compound & symmetry & case & functional & remark & result \\
\hline
Ru(CH3C(O)CC(CH3)O)(acac) adsorbed on Ru/Si-terminated CsCl-type RuSi(110) & - & acac: acetylacetonate & r2SCAN+rVV10//rev-vdW-DF2 & the same calculation in rev-vdW-DF2 missed its lab check & formation energy relative to Ru(s), CH$_{4}$(g), H$_{2}$O(g) and H$_{2}$(g) 11.43 eV \\
amorphous mixed oxide of indium, gallium and zinc in the atomic proportions 2:1:2 & - & O atom (of a hydroxyl; neighbours Zn at 2.09 Å (which has 4 O), In at 2.19 Å (6 O), In at 2.20 Å (6 O); H at 0.998 Å; 1.0 Å from the defect) at interstitial H (charge +1; as a hydroxyl; nearest metals In at 2.6 Å, Zn at 2.7 Å, In at 2.7 Å, In at 2.7 Å and In at 2.8 Å) & r2SCAN with a full core hole & such values missed their lab check; a learned potential made the glass & shift in the O K-edge absorption threshold with respect to the same atom without the defect 2.21 eV; O K-edge XAS spectral centroid relative to that of the same atom in the absence of the defect 1.25 eV \\
Zr & P6$_{3}$/mmc & oxygen in an interstitial position, in equilibrium with H$_{2}$O and H$_{2}$ at 1 bar each, compound phases excluded & PBEsol on rescaled r2SCAN geometries & the same calculation in r2SCAN missed its lab check on heats of solution; beyond the dilute limit, so only a formal value & log₁₀ solubility of O (O/host atomic ratio) at 100 °C 42.8; log₁₀ solubility of O (O/host atomic ratio) at 400 °C 22.8; log₁₀ solubility of O (O/host atomic ratio) at 800 °C 13.7 \\
4H-SiC & - & carbon-site chlorine paired with carbon-site nitrogen, 4H polytype, charge +2, on the C site with 4 Si at 1.88 to 1.90 Å, atom: Cl with 4 Si at 2.21 to 2.67 Å and 1 N at 2.74 Å, part of the defect & r2SCAN ΔSCF & such values missed their lab check, which had only other elements & Cl 2p BE shift referenced to the chlorine-on-carbon defect with charge +3 -0.73 eV; initial-state component of the Cl 2p XPS chemical shift, referenced to chlorine substituting for carbon in the +3 charge state -0.83 eV; Cl 2p XPS shift due to final-state effects (referenced to chlorine substituting for carbon in the +3 charge state) 0.10 eV \\
α-cristobalite SiO2(101) with 4.9 single silanols per nm² & - & C atom (bonded to H, 2 C and La; one of 12 alike) of intact adsorbed La(iPrCp)3, coverage 0.61 per nm² & HSE06 ΔSCF on r2SCAN+rVV10 geometries & not checked against measurements; less sure, as electrons probably drifted into a level that the hole pulls down & core-level C 1s binding-energy shift (relative to C bonded to H, 2 C and La in gaseous La(iPrCp)3, 1.41, 1.42 and 2.85 Å from its heavy neighbours) -0.47 eV \\
diamond cubic Si & Fd-3m & Ga on Si's site next to interstitial Co, in its lowest form at each charge & DFT-HSE06 & - & ΔE$_{f}$ (q = 0) at a hydrostatic volume change ΔV/V$_{0}$ = -1.5% 64 meV; ΔE$_{f}$ (q = 0) at a hydrostatic volume change ΔV/V$_{0}$ = +1.5% -62 meV; change in defect formation energy at -2% biaxial strain in the (001) plane, most favorable orientation, charge state 0 104 meV; change in defect formation energy at +2% biaxial strain in the (001) plane, most favorable orientation, charge state 0 -106 meV; change in defect formation energy at -1% strain under uniaxial stress along [110] for charge state 0, most favorable orientation 20 meV; change in defect formation energy at +1% strain under uniaxial stress along [110] for charge state 0, most favorable orientation -28 meV \\
NiAl & Pm$\bar{3}$m & aluminum-site titanium & RPBE & not checked against measurements & formation energy relative to the most stable Ti site in the extreme Ni-rich limit, where a native defect has zero formation energy 0.00 eV; formation energy relative to the most stable Ti site in the extreme Al-rich limit, where a native defect has zero formation energy 0.00 eV; formation energy above that of the most favorable Ti site, for chemical potentials at the middle of their allowed range 0.00 eV \\
clean C54-TiSi$_{2}$(001) & - & reaction HfCl4 → HfCl3* + Cl* at a full inhibitor layer of bis(dimethylamino)dimethylsilane (bound by SiMe2(NMe2)2 → SiC4H12N* + C2H6N*; 1.3 per nm²), less one molecule per cell,, at a gas pressure of 10 Pa, in a 1.57 nm² simulation cell & transition-state theory on optB88-vdW//r2SCAN+rVV10 & not checked against measurements; its electronic state is in doubt; no saddle was found; the product can fall back, so it assumes a further step that takes 1 s; the products lie above the transition state; the slab has a lower form; with estimated vibrations & log10 of the site-normalised net rate (s⁻¹) at 150 °C, parallel reactions not considered -2.1; log10 of the site-normalised net rate (s⁻¹) at 250 °C, parallel reactions not considered -1.7; log10 of the site-normalised net rate (s⁻¹) at 350 °C, parallel reactions not considered -1.4 \\
a-InGaZnO$_{4}$ with OH coverage of 6.9 nm⁻² & - & surface Ga atom (bonded to 4 O, and to N of the adsorbate; 2.3 Å below the adsorbate-free surface's top heavy atom) beside intact adsorbed aniline, coverage 0.86 × 10¹⁴ cm⁻² & r2SCAN+rVV10 & one small patch, and a learned potential made the glass; the surface is metastable, as it has a lower form & shortest Ga-O bond distance 1.84 Å; length of the longest gallium–oxygen bond 1.96 Å; r(Ga_surf–N_ads) 2.26 Å \\
fluorite-type PtIn$_{2}$ & - & Fuchs–Sondheimer p = 0, no grain-boundary scattering, averaged over orientations & PBEsol + a Boltzmann size-effect model & not checked against measurements; its bulk resistivity comes from a calculation that missed its lab check & ρ(295 K) of a square wire, w = h = 5 nm 23.8 μΩ cm; ρ(295 K) of a square wire, w = h = 10 nm 14.7 μΩ cm; ρ(295 K) of a square wire, w = h = 20 nm 10.0 μΩ cm; ρ(295 K) of a square wire, w = h = 50 nm 7.23 μΩ cm \\
bixbyite In2O3 & Ia-3 & Er on In's site, C2-symmetric In site, neutral & r2SCAN + T-matrix and Boltzmann transport & this method missed its lab check & n$_{defect}$ for a 10% reduction in κ$_{L}$ at 300 K 2.7e+20 cm⁻³ \\
*PF$_{2}$ → *PF + *F on NiSi$_{2}$(111) (Si-terminated) & - & - & RPBE//rev-vdW-DF2 & - & barrier height from the adsorbed reactant to the transition state 0.79 eV \\
amorphous mixed oxide of indium, gallium and zinc in the atomic proportions 1:3:2 & - & O atom (of a hydroxyl; neighbours Ga at 1.89 Å (which has 4 O), Zn at 2.10 Å (4 O); H at 0.970 Å; 0.97 Å from the defect) at interstitial H (charge +1; as a hydroxyl; nearest metals Ga at 2.3 Å, Zn at 2.4 Å, Ga at 3.3 Å, Zn at 3.3 Å and Zn at 3.4 Å) & DFT-r2SCAN & not checked against measurements; a learned potential made the glass; without the cell's charged background, about 0.2 eV higher per unit of positive charge; with the core hole its sign may differ & initial-state ΔBE(O 1s) vs. the O mean in the defect-free film 1.07 eV; O 1s binding energy shift in the initial-state approximation, relative to the same atom without the defect 1.54 eV \\
pristine Rh(111) & - & surface Rh atom (bonded to 9 Rh, and to O of the adsorbate; 0.1 Å above the adsorbate-free surface's top heavy atom) beside the adsorbed product of the step W(CO)5* → W(CO)4* + CO* (earlier: W(CO)6 dissociates at its bond to CO), coverage 1.01 × 10¹⁴ cm⁻² & PBEsol ΔSCF on r2SCAN+rVV10 geometries & its lab check passed, but had no case like this; the product may have lower forms & BE(Rh 3d5/2) relative to the Fermi edge with single-line experimental calibration 306.82 eV; Rh 3d5/2 relative binding energy (substrate line set to zero) -0.40 eV \\
the gas-phase reaction SiPh(OMe)3 + NH3 → SiPh(NH2)(OMe)2 + MeOH & - & - & PBE0-D3(BJ) & not checked against measurements & reaction enthalpy at 298 K 43.0 kJ mol⁻¹; reaction entropy at a temperature of 298 K and a pressure of 1 bar 28 J/(mol K) \\
clean α-Al$_{2}$O$_{3}$(0001) surface & - & ordered monolayer of the sulfonic acid C6H6O3S (R-SO3H → RSO3* + H*, R = phenyl, H* on a surface anion), surface density 2.56 molecules per nm², 1 in each cell & rev-vdW-DF2 & this kind of calculation missed its lab check; such changes were mostly too negative & change in work function after coating, taken as the vacuum-level step with band bending neglected 0.23 eV \\
(0001) surface of β-Si$_{3}$N$_{4}$ bearing 6.0 NH$_{2}$ and 6.0 NH per square nanometer & - & band of the N-H stretch of weakly hydrogen-bonded NH bonded to two Si (2 modes per cell) at the reacting site before the step N-H* + MoF6 → N-MoF5* + HF, cell covering 1.5 square nanometres & r2SCAN+rVV10 & such values missed their lab check in r2SCAN+rVV10; rough for a hydrogen-bonded group & band position with Morse anharmonic correction 3221 cm^-1 \\
Ba-doped m-ZrO$_{2}$ (P21/c), 3.12 cat% Ba, with 1.56% compensating O vacancies & - & epitaxially strained to the (001) plane of the polar phase at +3% biaxial strain, in its own lowest-energy orientation, single Zr$_{31}$BaO$_{63}$ SQS & r2SCAN+rVV10 & not checked against measurements & total energy relative to the ferroelectric orthorhombic (Pca2_1) film -75.3 meV per formula unit \\
1.3×10²¹ cm⁻³ B-doped SiC (polytype 4H, P63mc, C-site dopant fraction 2.78%) & - & periodic array of neutral dopants, site beside 4 Si (quasi-cubic), at the undoped r2SCAN lattice, site symmetry 3m & DFT-r2SCAN & not checked against measurements; another form is close in energy, and other methods may prefer it & average B nearest-neighbor distance 1.933 Å; smallest first-neighbour distance around boron 1.916 Å; maximum nearest-neighbour distance of B 1.939 Å; displacement of the B atom from its ideal lattice site 0.02 Å; net magnetic moment per dopant 0.67 μ_B; average nearest-neighbor distance of the replaced atom in the undoped crystal 1.887 Å \\
free-standing HfO$_{2}$ slab (parent phase: tetragonal P42/nmc, orientation: (101), cation layers: 3) & - & indexing cell 3.6 Å × 3.6 Å × 5.2 Å, H$_{2}$O uptake of 4 per 45 Å² per side & HSE06 on r2SCAN+rVV10 geometries & not checked against measurements; it may have no barrier to the lower form; sensitive to the arrangement of H; only metastable; the k-mesh can miss a band edge & energy from the valence band maximum to the vacuum level (average of both surfaces) 6.52 eV; electron affinity averaged over both surfaces 1.02 eV; theoretical electronic band gap (counting any surface states) 5.50 eV \\
pristine Ta(110) & - & ordered monolayer of the phosphonic acid C12H27O3P (R-PO(OH)2 → RPO3* + H2, R = dodecyl), surface density 3.72 molecules per nm², 2 in each cell & optB88-vdW on rev-vdW-DF2 geometries & not checked against measurements & monolayer formation energy per molecule from the uncoated substrate and the vapor (negative values favorable) -5.46 eV \\
the gas-phase reaction AlBr3(NMe3) → AlBr3 + NMe3 & - & - & CCSD(T)//PBE0-D3(BJ) & - & ΔH$_{diss}$(298 K) of the bond 183.0 kJ mol⁻¹ \\
fluorosilicate glass (SiOF) with 7 atomic percent fluorine (model composition Si$_{36}$F$_{8}$O$_{68}$) & - & reaction Si-O + NH3 → Si-NH2 + H-O of one molecule with one Si-O bond, single typical site: bond length 1.62 Å, Si under attack with 4 O neighbors, departing O with 2 Si neighbors and a bond angle of 141° & rev-vdW-DF2 on r2SCAN+rVV10 geometries & the same calculation in r2SCAN+rVV10 missed its lab check on reaction energies; the glass is a bond-switching model & reaction energy ΔE referenced to the isolated molecule and the bare glass, negative if favorable 0.81 eV \\
wurtzite AlN with 41.7% Lu on the cation sublattice & - & zero pressure, single Al$_{28}$Lu$_{20}$N$_{48}$ SQS realization, uniform (no nucleation or domain walls) switching through the layered hexagonal structure & HSE06 on r2SCAN+rVV10 geometries & - & theoretical electronic band gap (at the transition state) 2.53 eV \\
amorphous In-Ga-Zn oxide (In:Ga:Zn = 1:1:2) & - & O atom (bonded to 2 In and 2 Zn; 3.64 Å from the defect) at an O vacancy (charge 0; the missing O was bonded to 1 In and 3 Zn; nearest metals In at 1.6 Å, Zn at 1.8 Å, Zn at 2.3 Å, Zn at 2.4 Å and Ga at 3.6 Å) & HSE06 on r2SCAN geometries & such values missed their lab check; a learned potential made the glass & NQCC C_Q for ¹⁷O -3.48 MHz \\
Ge & Fd$\bar{3}$m & relaxed [100] tensile loading at a fixed hydrostatic pressure of −2 GPa, stress and strain measured from equilibrium at that pressure & DFT-r2SCAN & - & ΔV/V$_{0}$ at 1% tensile strain 0.5 %; ΔV/V$_{0}$ at 2.5% tensile strain 1.4 %; ΔV/V$_{0}$ at 5% tensile strain 2.9 %; ΔV/V$_{0}$ at 7.5% tensile strain 4.5 %; ΔV/V$_{0}$ at 10% tensile strain 6.4 %; ΔV/V$_{0}$ at 12.5% tensile strain 8.3 % \\
the Zr vacancy on Si/Zr-terminated CrB-type ZrSi(001) & - & ideal cut & r2SCAN + transition-state theory with r2SCAN vibrations & this method missed its lab check on pure metals' adatoms; uses lower magnetic states in which it wasn't relaxed; this ideal face wouldn't be stable in equilibrium & log10 of the defect diffusion coefficient along [100] in cm²/s at 300 °C -21.5; log10 surface mass diffusivity δD [cm³/s], stoichiometric crystal, [100] direction, 100 °C -48.6; log10 surface mass diffusivity δD [cm³/s], stoichiometric crystal, [100] direction, 300 °C -34.7; log10 surface mass diffusivity δD [cm³/s], stoichiometric crystal, [100] direction, 400 °C -30.8 \\
F segregated to the coincidence interface between Ir(111) and Ti(0001) & - & areal solute density 1/1.02 nm⁻², commensurate 16:13 surface cells, θ = 13.9°, ε(Ti) = 2.7%, 2.7% & DFT-r2SCAN & this method missed its lab check; an idealized interface, with no sites tried inside the Ti; the interface's composition is only metastable; a lower structure may exist; a lower, rearranged form isn't counted; the conductor would break within itself first & Rice-Wang strengthening energy per solute atom (positive = strengthening, negative = embrittling), solute remaining on the Ir surface 1.29 eV; Δ(2γ_int), solute on the Ir fracture surface 0.20 J/m^2 \\
amorphous mixed oxide of indium, gallium and zinc in the atomic proportions 2:2:1 & - & O atom (bonded to 1 In, 1 Ga and 2 Zn at 1.87 to 2.22 Å), melt-quench model no. 7, without defects & HSE06 on r2SCAN geometries & such values missed their lab check; a learned potential made the glass & NQCC C_Q for ¹⁷O 4.89 MHz \\
interstitial H in amorphous In-Ga-Zn oxide (In:Ga:Zn = 3:1:2) & - & - & HISS & a learned potential made the glass; not checked against measurements; some of its traps are shallow in r2SCAN, and may ionise in a larger cell & σ[E(OH + 2 adjacent trapped e⁻) − E(hydride)] across sites for q = -1 0.48 eV \\
RuAl & Pm-3m & (100) surface, outer planes as cut: Ru/Al/Ru/Al at depths of 0.0/1.5/3.0/4.5 Å & r2SCAN+rVV10//rev-vdW-DF2 & not checked against measurements & electron work function 4.27 eV \\
gaseous ZnCl(NMe2) & - & - & PBE0-D3(BJ) & - & d_Zn-Cl (central atom-ligand bond) 2.073 Å; d_Zn-N (central atom-ligand bond) 1.789 Å; intrinsic atomic orbital charge on the central Zn 1.34 e; net Bader charge on the Zn center 1.08 e \\